Computed values

Formula, Symmetry, Theory, Bulk modulus K [GPa]
cubic Na₈SSe₃, Pm-3m, PBEsol, 27